Simulation summary

Formula	System	Functional	Remark	Valence band maximum below the vacuum level [eV]
MoS2	atomically thin sheet	RPBE	-	5.84
CaHBr	atomically thin sheet	PBE+SOC	-	6.77
ScBCO	atomically thin sheet, in the InBCO lattice	PBEsol	doubtful	4.70
VReS2Se2	atomically thin sheet	LDA	doubtful	5.74
Hf3SnSe2S6	sheet	r2SCAN+rVV10	-	6.57
BiSbS3	atomically thin sheet	PBEsol	-	5.98
W2SSe3	sheet	HSE06@PBE	doubtful	5.55
WO2	atomically thin sheet	r²SCAN	-	6.67
In2GaSb3S9	atomically thin sheet	PBEsol	doubtful	5.59
W3Se5Te	atomically thin sheet	PBEsol	doubtful	4.91
SnMgO2	atomically thin sheet, uniaxial Δa/a0 = -1.5%, with a the shortest lattice vector	PBE+D3	doubtful	3.49
ScBiSe2Te	atomically thin sheet	HSE06	doubtful	6.55